Calculated properties

| compound | case | method | remark | result |
|---|---|---|---|---|
| Si(100)-(2×1), with one F on each dimer atom | etch step (*Ge)(*Si)(*SiF)SiF + F2(g) → (*Ge)(*SiF)SiF2 + *SiF (F2 breaking the Si-Si back bond; Ge in place of one of the site's Si neighbours), 1.18 nm² cell | rev-vdW-DF2//r²SCAN+rVV10 | not checked against measurements | reaction energy from separated reactants to product -6.82 eV |
| the reaction SiH3OC(CH3)(CHC(CH3)(O))* → SiH2OC(CH3)(CHC(CH3)(O))* + H* on Sc/Si-terminated ScSi(010) (axes c < a < b) | - | rev-vdW-DF2 | not checked against measurements; the program warned about an electronic state; a lower, chelated state may have been missed | reaction energy with each species adsorbed separately -0.17 eV |
| Ti(NH2)Cl2(a) → Ti(NH)Cl2(a) + H(a) on TiN(100)-N/Ti | - | rev-vdW-DF2 | this method puts whole depositions too far uphill | reaction energy with each species adsorbed separately 0.43 eV |
| AlH(CH2CHCH2)(a) → Al(CH2CHCH2)(a) + H(a) on IrAl(110)-Al/Ir | - | optB88-vdW//rev-vdW-DF2 | this method puts whole depositions too far uphill | reaction energy with each species adsorbed separately -0.17 eV |
| formation of Mo(NH)Cl2* and H* from Mo(NH2)Cl2* on the Mo/N-terminated β-Mo2N(001) slab | - | r²SCAN+rVV10//rev-vdW-DF2 | this method puts whole depositions too far uphill | reaction energy with each species adsorbed separately 0.08 eV |
| cleavage reaction N2H4(a) → 2 NH2(a) on the (CH3)3CN-covered Mo(110) facet (1.7 (CH3)3CN per square nanometre) | 1.75 nm² cell | RPBE//rev-vdW-DF2 | not checked against measurements | reaction energy with each species adsorbed separately -2.71 eV |
| dissociation of adsorbed CH3NH2 into adsorbed CH3NH and adsorbed H on the Ru/Si-terminated (110) surface of CsCl-type RuSi | - | RPBE//rev-vdW-DF2 | not checked against measurements | reaction energy with each species adsorbed separately 0.60 eV |
| elementary step SiH4(ads) + F(ads) → SiH3(ads) + HF(ads) on tetragonal WSi2(112) with Si termination | - | optB88-vdW//rev-vdW-DF2 | not checked against measurements | reaction energy with each species adsorbed separately 1.00 eV |